First-principles data

RbSr<sub>2</sub>OsO<sub>5</sub> (Immm) | DFT (r2SCAN) | closest Os–O contact distance: 1.95 Å | closest Sr–O contact distance: 2.46 Å | closest Rb–O contact distance: 3.03 Å
CsScInCl6 (P312) | r2SCAN+rVV10 | closest Sc–Cl contact distance: 2.50 Å | closest In–Cl contact distance: 2.72 Å | closest Cs–Cl contact distance: 3.43 Å
Nb<sub>5</sub>MoSn<sub>2</sub> (P-4m2) | DFT (r2SCAN) | nearest-neighbour Nb–Nb distance: 2.61 Å | closest Nb–Mo contact distance: 2.64 Å | closest Nb–Sn contact distance: 2.94 Å
HfFe<sub>4</sub>Ge<sub>6</sub> (I-42m) | DFT (r2SCAN) | closest Fe–Ge contact distance: 2.27 Å | closest Hf–Fe contact distance: 2.89 Å
C4H4Br2O4 (P21/c) | r2SCAN+rVV10 | closest H–O contact distance: 1.00 Å | closest C–H contact distance: 1.09 Å | closest C–O contact distance: 1.22 Å | closest C–Br contact distance: 1.96 Å
Rb<sub>3</sub>HoTm<sub>2</sub>O<sub>6</sub> (C2/m) | DFT (r2SCAN) | closest Tm–O contact distance: 2.27 Å | closest Ho–O contact distance: 2.29 Å | closest Rb–O contact distance: 2.89 Å
V4Cr2Mn3 (P-3m1) | DFT (r2SCAN) | closest V–Mn contact distance: 2.52 Å | nearest-neighbour V–V distance: 2.53 Å | closest V–Cr contact distance: 2.55 Å
YScTe<sub>2</sub> (Imm2) | r2SCAN+rVV10 | closest Sc–Te contact distance: 2.99 Å | closest Y–Te contact distance: 3.08 Å
CsCdRuBr<sub>6</sub> (C2) | r2SCAN+rVV10 | closest Ru–Br contact distance: 2.51 Å | closest Cd–Br contact distance: 2.74 Å | closest Cs–Br contact distance: 3.52 Å
Zr<sub>4</sub>FeCo (I422) | DFT (r2SCAN) | closest Zr–Co contact distance: 2.72 Å | closest Zr–Fe contact distance: 2.72 Å
YCmZr2O7 (Imma) | DFT (r2SCAN) | closest Zr–O contact distance: 2.08 Å | closest Y–O contact distance: 2.25 Å | nearest-neighbour distance d(Cm–O): 2.34 Å
Sc₂NaI₆ (No. 163) | r2SCAN+rVV10 | closest Sc–I contact distance: 2.91 Å | closest Na–I contact distance: 3.15 Å
Sr<sub>3</sub>RhZn<sub>2</sub> (Pnma) | DFT (r2SCAN) | closest Rh–Zn contact distance: 2.54 Å | closest Sr–Rh contact distance: 3.12 Å | closest Sr–Zn contact distance: 3.15 Å
Mg<sub>4</sub>Pd<sub>2</sub>PtAu (R-3m) | DFT (r2SCAN) | closest Mg–Pd contact distance: 2.71 Å | closest Mg–Pt contact distance: 2.71 Å | closest Mg–Au contact distance: 2.77 Å
YPt<sub>4</sub>Al<sub>3</sub> (R-3m) | DFT (r2SCAN) | closest Pt–Al contact distance: 2.48 Å | closest Y–Pt contact distance: 3.05 Å
Sr<sub>5</sub>LaTe<sub>6</sub> (C2/m) | r2SCAN+rVV10 | closest La–Te contact distance: 3.26 Å | closest Sr–Te contact distance: 3.31 Å
Cs3HfF8 (I-42m) | DFT (r2SCAN) | closest Hf–F contact distance: 2.07 Å | closest Cs–F contact distance: 2.93 Å
RbLiSbCl<sub>6</sub> (P312) | r2SCAN+rVV10 | closest Sb–Cl contact distance: 2.52 Å | closest Li–Cl contact distance: 2.55 Å | closest Rb–Cl contact distance: 3.24 Å
phase Pi (Al<sub>3</sub>Si<sub>2</sub>O<sub>7</sub>(OH)<sub>3</sub>) | DFT (r2SCAN) | closest H–O contact distance: 0.97 Å | closest Si–O contact distance: 1.62 Å | closest Al–O contact distance: 1.81 Å
Lu3Ni7B2 (P63/mmc) | DFT (r2SCAN) | closest Ni–B contact distance: 2.03 Å | nearest-neighbour Ni–Ni distance: 2.47 Å | closest Lu–B contact distance: 2.87 Å | closest Lu–Ni contact distance: 2.87 Å
SrNiBi3 (Pmn21) | r2SCAN+rVV10 | closest Ni–Bi contact distance: 2.57 Å | closest Sr–Ni contact distance: 3.31 Å
Ru<sub>2</sub>MnAl (Fm-3m) | DFT (r2SCAN) | closest Ru–Al contact distance: 2.57 Å | closest Ru–Mn contact distance: 2.57 Å
Mg<sub>2</sub>Pd<sub>5</sub>Au (I4/mmm) | DFT (r2SCAN) | closest Mg–Pd contact distance: 2.79 Å | closest Pd–Au contact distance: 2.79 Å | nearest-neighbour Pd–Pd distance: 2.79 Å
AgTcF<sub>6</sub> (R-3) | DFT (r2SCAN) | closest Tc–F contact distance: 1.90 Å | closest Ag–F contact distance: 2.33 Å